{"compound": "MgRh5", "space_group": "R32, No. 155", "system": "-1.2% biaxial strain parallel to (0001)", "method": "PET-OMat-S (machine-learned potential)", "lowest optical phonon at the zone centre (negative if imaginary) [cm⁻¹]": 101.4}
{"compound": "Ba10GaIn", "space_group": "I4/mmm, No. 139", "method": "r2SCAN meta-GGA", "density of states within about 0.4 eV of the Fermi level [states/eV per atom]": 1.361, "highest zone-centre vibration of the computed cell [cm⁻¹]": 101.6, "energy of mixing from Ba5Ga and Ba5In in the P4/mmm structure [meV/atom]": 4.204}
{"compound": "Ti2W", "space_group": "P-3m1, No. 164", "method": "DFT (PBEsol)", "density of states within about 0.2 eV of the Fermi level [states/eV per atom]": 1.387, "mean Fermi velocity [10⁵ m/s]": 2.794, "Drude plasma energy (mean over directions) [eV]": 5.276, "Drude plasma energy (in the basal plane) [eV]": 4.553, "Drude plasma energy (along c) [eV]": 6.485, "resistivity times mean free path, ρλ (mean over directions) [10⁻¹⁶ Ω m²]": 6.651}
{"compound": "Al3Hf2W", "space_group": "R-3m, No. 166", "system": "-1.5% [0001] uniaxial strain", "method": "AM05", "density of states within about 0.2 eV of the Fermi level [states/eV per atom]": 0.653, "energy relative to the unstrained cell [meV/atom]": 2.971, "uniaxial stress, positive in tension [GPa]": -3.709}
{"compound": "WAlO4", "space_group": "C2/m", "system": "-1% biaxial strain in the (010) plane", "method": "r2SCAN meta-GGA", "calculated smallest direct gap [eV]": 1.464}
{"compound": "N2Sc4SeSn", "space_group": "P-6m2, No. 187", "method": "r2SCAN meta-GGA", "volume [Å³/atom]": 16.2}
{"compound": "As2Ba2Mn3O2", "space_group": "I-4m2, No. 119", "method": "r2SCAN meta-GGA", "formation energy [eV/atom]": -1.65}
{"compound": "CN2Rb2", "space_group": "C2/m, No. 12", "method": "optB86b-vdW", "volume [Å³/atom]": 20.3}
{"compound": "Pb2GeSn", "space_group": "P3m1", "system": "-1.6% biaxial strain in the (0001) plane", "method": "DFT (PBEsol)", "volume [Å³/atom]": 34.0}
{"compound": "AgCu", "space_group": "I41/amd, No. 141", "method": "MS1", "remark": "doubtful: it includes the strain energy of another functional's geometry", "formation energy [eV/atom]": 0.11}
{"compound": "MgSSeZn", "space_group": "R3m, No. 160", "system": "+1.5% biaxial strain parallel to (10-10)", "method": "DFT-LDA", "calculated band gap [eV]": 1.34}
{"compound": "CaCdOS", "space_group": "P63mc, No. 186", "method": "MACE-MPA-0+D3(BJ) (machine-learned potential)", "volume [Å³/atom]": 19.4}
{"compound": "Rb2MgH4", "space_group": "I4/mmm", "method": "DFT-LDA", "static dielectric constant": 7.4}
{"compound": "Ga2HfIr2TiZn2", "space_group": "P-4m2, No. 115", "method": "SG4", "formation energy [eV/atom]": -0.53}
{"compound": "HfSn4Ti", "space_group": "I422, No. 97", "method": "r²SCAN+D3(BJ)-ATM", "remark": "doubtful: the cell and its end members may not have kept one structure", "energy of mixing from HfSn2 and TiSn2 in the I4/mcm structure [meV/atom]": 9.632}
{"compound": "Al3As2P", "space_group": "I-4m2, No. 119", "system": "at a pressure of 2 GPa", "method": "HSE06 hybrid DFT", "calculated band gap [eV]": 2.09}
{"compound": "CN3Nb4", "space_group": "Fmm2, No. 42", "method": "r²SCAN+SOC", "formation energy [eV/atom]": -1.09}
{"compound": "Br2CaSr", "space_group": "R-3m, No. 166", "method": "HSE06 hybrid DFT", "lowest optical phonon at the zone centre (negative if imaginary) [cm⁻¹]": 25.77}
{"compound": "Hf3TaNi2", "space_group": "Fmm2", "method": "SevenNet-0 (machine-learned potential)", "volume [Å³/atom]": 17.3}
{"compound": "GaO4Ta", "space_group": "I41md, No. 109", "method": "r2SCAN meta-GGA", "lattice constant a [Å]": 6.559, "lattice constant c [Å]": 6.051, "density [g/cm³]": 8.028, "mean distance to the nearest neighbour [Å]": 1.951}
{"compound": "CdMgO2", "space_group": "R3m, No. 160", "system": "at a pressure of 4 GPa", "method": "r²SCAN-L", "volume [Å³/atom]": 13.6}
{"compound": "Au2NiPdSn8", "space_group": "I4/mmm, No. 139", "method": "MACE-MPA-0 (machine-learned potential)", "formation energy [eV/atom]": -0.20}
{"compound": "Si6TaZr2", "space_group": "C222, No. 21", "method": "r2SCAN meta-GGA", "density of states within about 0.2 eV of the Fermi level [states/eV per atom]": 0.262}
{"compound": "AsIMgSr", "space_group": "R-3m, No. 166", "method": "HSE06+D3(BJ)", "electron effective mass [m_e]": 0.39}